Calculated properties

a mean-field microkinetic model on rev-vdW-DF2 (worse than guessing on published processes) run on thermal ALD of TiSi2 on Si/Ti-terminated C54-TiSi2(131) (axes a < b < c) from Ti(N(CH3)2)3Cp, then SiCl4, then H2, doses: 10 Pa for 2 s then 100 Pa for 10 s then 100 Pa for 10 s, with 5 s purges (remark: this model missed its lab check; the precursor already loosens a ligand as it lands; the model has no sink for the precursor's carbon, so any that stays limits growth; saturation is unsure, as dense layers rebuild the surface; no growth of TiSi2, with solid Si3N4 favoured; that may be false, as this functional puts deposition too far uphill) finished: net Si growth per cycle (300 °C) = 0.041 atoms/nm², net Ti growth per cycle (300 °C) = 0.020 atoms/nm²